DFT results

r²SCAN gives rhombohedral In1 Rh4 Sc2 Zn1 (R3̄m) a DOS(EF) of 0.33 per eV per atom.

r²SCAN+rVV10 predicts that tetragonal Br7 Ca2 Cs1 Li2 (I4/mmm) has an enthalpy of formation of -2.08 eV atom⁻¹.

r²SCAN predicts that tetragonal Ge2 Hf1 Zr2 (P4/mbm) has an unscreened free-electron (Drude) plasma energy of 3.24 eV, a smallest principal Drude plasma energy ħω_p of 3.04 eV, a lowest plasmon excitation energy of 18.05 eV, a solar absorptance of an opaque sample of 49 %, a luminous transmittance of a 10 nm thick film of 26 % and a hyperbolic spectral bandwidth Δ(ħω) of 0.00 eV.

r²SCAN gives trigonal potassium hexafluoroplatinate(IV) (P3̄m1) an electron density-of-states effective mass of 13 m_e, a CB effective density of states at 300 K of 1.1e+21 cm^-3, an energy difference between the first and second conduction bands of 0.11 eV, a hole mass of 8.1 m_e, a hole DOS effective mass of 19 m_e and a valence band effective density of states Nv at 300 K of 2e+21 cm^-3.

r²SCAN predicts that tetragonal Ag1 Rh4 Sb3 Sr2 (P4̄m2) has an average QTAIM charge of Sr of 1.42 e, an average QTAIM charge of Rh of -0.69 e, an average QTAIM charge of Ag of -0.14 e and an average QTAIM charge of Sb of 0.03 e.

r²SCAN gives Nb2Ni2Pd (P4/mbm) a niobium 4d density of states at the Fermi energy per eV per niobium atom of 1.35, a nickel 3d density of states at the Fermi energy per eV per nickel atom of 0.50 and a palladium 4d density of states at the Fermi energy per eV per palladium atom of 0.59.

r²SCAN+rVV10 gives monoclinic As1 Au1 La4 Se2 (P2/m) an atomic volume of 29.0 Å³/atom.

r²SCAN+rVV10 gives monoclinic N1 Ni1 Se1 (P2₁/c) a mean Bader atomic volume of nickel of 11.1 Å3, a mean Bader atomic volume of nitrogen of 17.0 Å3 and a mean Bader atomic volume of selenium of 23.9 Å3.

r²SCAN+rVV10 predicts that monoclinic Au2 Ba1 Sb2 (P2₁/m) has a DOS(EF) of 0.36 per eV per atom.

r²SCAN+rVV10 predicts that monoclinic As2 Cr1 K1 O1 Se6 (C2) has an oxygen electric field gradient (Vzz) of 13.8 ×10²¹ V/m², an O-site field-gradient asymmetry parameter of 0.68, an abs(CQ) for O of 8.54 MHz and a frequency of the uppermost O NQR line of 2.38 MHz.

r²SCAN predicts that CaV2Ru3 (P4/mmm) has an enthalpy of formation of -0.18 eV atom⁻¹.

r²SCAN gives Ti6NiAl2 (P-62m) a resistivity–mean free path product along the worst axis of 44.6 ×10⁻¹⁶ Ω m².